SnSi5Ge6 (space group Cm) | DFT (PBEsol) | shortest distance from Si to its first shell of neighbours 2.375 Å | longest distance from Si to its first shell of neighbours 2.441 Å
hexagonal AuScO2 (space group P6_3/mmc), (0001) plane strained biaxially by -1.5% | PET-OMat-S (machine-learned potential) | volume 13.9 Å³ per atom
rhombohedral ScAl5N6 (space group R3) | DFT (PBEsol) | formation energy -1.46 eV per atom
monoclinic ordered Zr0.6Ti0.4N (space group C2/m) | DFT (PBE) | volume 11.2 Å³ per atom